Calculated properties

When a complex of carbon on the arsenic site and an arsenic vacancy defect (C_As–Vac_As) in gallium arsenide (in the q = 0 charge state) is calculated with DFT (r2SCAN), the Bader charge of As (one atom 5.4 Å from the defect's centre) is -0.66 e, the Bader charge of Ga (one atom 5.9 Å from the defect's centre) is 0.66 e, the Bader charge of As (one atom 5.9 Å from the defect's centre) is -0.67 e and the Bader charge of Ga (one atom 6.6 Å from the defect's centre) is 0.66 e.